## NiAl(001)/PbZr$_{0.5}$Ti$_{0.5}$O$_3$(001)/NiAl(001) capacitor (P4mm film, Ni-terminated electrodes) under short-circuit boundary conditions, 17 cation planes thick, ending in (Zr,Ti)O2, ordered alloy, CsCl-type NiAl strained to fit the film, abrupt single-domain model, at the interface that the polarization points away from
r2SCAN+rVV10 results
remark: not checked against measurements
number of contacts from film Ti to electrode Ni, normalized by interface area: 12.6 per nm²
min. contact length (film Ti to electrode Ni): 2.98 Å
average Ti–Ni contact length (Ti in the film, Ni in the electrode): 2.98 Å
number of contacts from film Zr to electrode Al, normalized by interface area: 3.1 per nm²
min. contact length (film Zr to electrode Al): 3.43 Å
average Zr–Al contact length (Zr in the film, Al in the electrode): 3.43 Å